DFT results

| Crystal | System | Method | Remark | Result |
|---|---|---|---|---|
| ZB AlN containing 20.8% boron (cation basis) | 0 GPa, Al<sub>38</sub>B<sub>10</sub>N<sub>48</sub> quasirandom supercell, single configuration | PBEsol | the same calculation in HSE06 missed its lab check | theoretical bandgap (counting any defect levels) 3.00 eV |
| wz-AlN with a cation-site Yb concentration of 25% | 0 GPa, Al<sub>36</sub>Yb<sub>12</sub>N<sub>48</sub> quasirandom supercell, single configuration | HSE06 on r²SCAN+rVV10 geometries | this method missed its lab check; 4f levels left out | theoretical bandgap (counting any defect levels) 4.42 eV |
| the 180° domain wall on (110) in polar orthorhombic (Pca21) Hf0.5Zr0.5O2 | a twin that exchanges a and b, by the operation (b,-a,-c), cations ordered in planes that alternate along c | r²SCAN+rVV10 | not checked against measurements | theoretical bandgap (of a single domain, on the supercell's k-mesh) 4.52 eV; theoretical bandgap (with the walls, on the supercell's k-mesh) 4.27 eV; VBM shift relative to a single domain 0.08 eV; E<sub>c</sub> − E<sub>c</sub>(single domain) -0.17 eV |
| wurtzite-type ZnO with sodium substituted on 4.17% and boron on 4.17% of the cation sites | 0 GPa, Zn<sub>44</sub>Na<sub>2</sub>B<sub>2</sub>O<sub>48</sub> quasirandom supercell, single configuration | HSE06 | this method missed its lab check | theoretical bandgap (counting any defect levels) 2.54 eV |
| ZB ZnO containing 4.17% strontium (cation basis) | 0 GPa, Zn<sub>46</sub>Sr<sub>2</sub>O<sub>48</sub> quasirandom supercell, single configuration | LDA | the same calculation in HSE06 missed its lab check | theoretical bandgap (counting any defect levels) 0.82 eV |
| rutile TiO2 | (001) film at +3% biaxial strain, space group I-4 | DD-PBE0 on r²SCAN+rVV10 geometries | not checked against measurements | theoretical bandgap 3.26 eV |
| zinc blende AlN with Zn on 6.25% of the cation sites and compensating vacancies on 2.08% of the N sites | stress-free, one quasi-random Al45Zn3N47 cell | HSE06 on r²SCAN+rVV10 geometries | this method missed its lab check | theoretical bandgap (counting any defect levels) 2.11 eV |
| monoclinic (P21/c) ZrO2 with Ti on 25% of the cation sites | stress-free, one quasi-random Zr24Ti8O64 cell | HSE06 | not checked against measurements | theoretical bandgap (counting any defect levels) 4.53 eV |
| t-ZrO<sub>2</sub>:Al (P42/nmc) with 12.5% Al on the cation sublattice and 3.12% charge-compensating V_O on the O sublattice | 0 GPa, Zr<sub>28</sub>Al<sub>4</sub>O<sub>62</sub> quasirandom supercell, single configuration | HSE06 on r²SCAN+rVV10 geometries | not checked against measurements; the tetragonal cell is distorted, and is tetragonal only on average | theoretical bandgap (counting any defect levels) 5.39 eV |
| HfO<sub>2</sub>, antipolar o-phase (Pbca), Si on 6.25% of cation sites, 3.12% of O sites vacant and uncompensated | 0 GPa, Hf<sub>30</sub>Si<sub>2</sub>O<sub>62</sub> quasirandom supercell, single configuration | HSE06 on r²SCAN+rVV10 geometries | not checked against measurements | theoretical bandgap (counting any defect levels) 2.28 eV |
| polar orthorhombic (Pca21) HfO2 with La on 6.25% of the cation sites, Ce on 3.12% of the cation sites and compensating vacancies on 1.56% of the O sites | stress-free, one quasi-random Hf29La2CeO63 cell | HSE06 | not checked against measurements | theoretical bandgap (counting any defect levels) 4.09 eV |
| monoclinic (P21/c) HfO2 with Al on 12.5% of the cation sites and compensating vacancies on 3.12% of the O sites, with the dopants filling adjacent cation planes in turn, normal to the polar phase's c axis | stress-free, Hf28Al4O62 cell | HSE06 on r²SCAN+rVV10 geometries | not checked against measurements | theoretical bandgap (counting any defect levels) 5.91 eV |
| polar orthorhombic (Pca21) ZrO2 with Ce on 18.8% of the cation sites | stress-free, one quasi-random Zr26Ce6O64 cell, lowest unconstrained path found for polarization reversal in 32 formula units | HSE06 on r²SCAN+rVV10 geometries | - | theoretical bandgap (at the transition state) 3.84 eV |
| polar Pca2₁ HfO<sub>2</sub> containing Yb on 6.25% of cation sites together with compensating O-site vacancies on 1.56% of O sites | 0 GPa, Hf<sub>30</sub>Yb<sub>2</sub>O<sub>63</sub> quasirandom supercell, single configuration | r2SCAN | not checked against measurements; 4f levels left out | theoretical bandgap (counting any defect levels) 3.91 eV |
| Hf<sub>0.5</sub>Zr<sub>0.5</sub>O<sub>2</sub>:(Al,Ta) in the polar Pca2₁ phase, on 6.25% and 6.25% of cation sites respectively | 0 GPa, Hf<sub>14</sub>Zr<sub>14</sub>Al<sub>2</sub>Ta<sub>2</sub>O<sub>64</sub> quasirandom supercell, single configuration | LDA | not checked against measurements | theoretical bandgap (counting any defect levels) 3.71 eV |
| cation-deficient wurtzite GaN with 6.25% of cation sites vacant to compensate Hf on 18.8% of cation sites | 0 GPa, Ga<sub>36</sub>Hf<sub>9</sub>N<sub>48</sub> quasirandom supercell, single configuration | HSE06 on r²SCAN+rVV10 geometries | this method missed its lab check | theoretical bandgap (counting any defect levels) 2.13 eV |
| hexagonal wurtzite Al<sub>0.67</sub>Sc<sub>0.33</sub>N with a cation-site Ti fraction of 4.17% and an anion-site C fraction of 4.17% | 0 GPa, Al<sub>30</sub>Sc<sub>16</sub>Ti<sub>2</sub>C<sub>2</sub>N<sub>46</sub> quasirandom supercell, single configuration | HSE06 | this method missed its lab check | theoretical bandgap (counting any defect levels) 3.88 eV |
| an α-In2Se3-type monolayer of In2Se3 | at -4% biaxial strain, relaxed from a polar start, fourfold metal below and sixfold above | LDA | not checked against measurements; another form is lower than the polar one | theoretical bandgap 0.73 eV |
| zinc blende GaN with Hf on 12.5% of the cation sites and compensating vacancies on 4.17% of the cation sites | stress-free, one quasi-random Ga40Hf6N48 cell | PBEsol | the same calculation in HSE06 missed its lab check | theoretical bandgap (counting any defect levels) 1.26 eV |
| polar o-Hf<sub>0.5</sub>Zr<sub>0.5</sub>O<sub>2</sub> co-doped with cation-site Al (3.12%) and anion-site F (1.56%) | zero external stress, single Zr<sub>16</sub>Hf<sub>15</sub>AlO<sub>63</sub>F SQS cell, concerted ferroelectric switching by O migration across the cation layers via Pbcm | HSE06 on r²SCAN+rVV10 geometries | - | theoretical bandgap (at the transition state) 5.68 eV |
| Zr-alloyed SrTiO<sub>3</sub> perovskite with 1 Zr on the Ti sublattice per 4 formula units | P4 phase, epitaxially strained in the (001) plane to match SrVO<sub>3</sub> | HSE06 on r²SCAN+rVV10 geometries | not checked against measurements; for one orientation of the dopants | theoretical bandgap 3.80 eV |
| non-polar orthorhombic (Pbcn) HfO2 with Y on 3.12% of the cation sites and F on 1.56% of the anion sites | stress-free, one quasi-random Hf31YO63F cell | HSE06 on r²SCAN+rVV10 geometries | not checked against measurements | theoretical bandgap (counting any defect levels) 6.54 eV |
| (21-30)-oriented 180° domain wall in CdS with the wurtzite structure | an IDB* broken by a kink at every 2.5 cells, which steps forward by shifting these kinks along | r²SCAN+rVV10 | not checked against measurements; small changes of the gap are unreliable | theoretical bandgap (of a single domain, on the supercell's k-mesh) 1.61 eV; theoretical bandgap (with the walls, on the supercell's k-mesh) 1.63 eV; VBM shift relative to a single domain 0.01 eV; E<sub>c</sub> − E<sub>c</sub>(single domain) 0.03 eV |
| TiO<sub>2</sub> with a rutile-type crystal structure | C2/c film, (111) orientation, in-plane lattice interpolated 25% from unstrained toward WO<sub>2</sub> | HSE06 on r²SCAN+rVV10 geometries | not checked against measurements | theoretical bandgap 3.44 eV |